N at the Σ3 (112) coherent twin (symmetric tilt about [11̄0]) in bcc W, interstitial, 2.71 solute atoms/nm² | LAK + Landauer transport (remark: the same calculation in r2SCAN missed its lab check on pure metals' clean boundaries; may not be converged) | specific resistance added to the clean boundary's 0.19 fΩ m² | specific resistance 1.29 fΩ m² | mean electron reflection probability 48.7 % | Landauer conductance per area 0.3757 ×10¹⁵ S/m²
W on the Sc site at the Σ11 (113)[11̄0] symmetric tilt GB in L1_2 Al₃Sc, solute coverage 0.9 atoms/nm² | r2SCAN + Landauer transport (remark: this method missed its lab check on pure metals' clean boundaries; may not be converged) | specific resistance added to the clean boundary's 0.020 fΩ m² | specific resistance 1.76 fΩ m² | mean electron reflection probability 50.2 % | Landauer conductance per area 0.2849 ×10¹⁵ S/m²